Sc2S3 in Immm by r2SCAN+rVV10 → volume per atom 21.3 Å³/atom
BN$_5$Sn$_3$ in P2/m, #10 by r²SCAN → ΔH$_f$ -0.12 eV/atom
FePV in Pnma, #62 by r²SCAN → compression modulus 226 GPa
Si2O3F2 in P6mm by diffusion Monte Carlo on cohesion (with LDA's fixed nodes, against r2SCAN) → DMC correction to E$_{coh}$ 0.06 eV/atom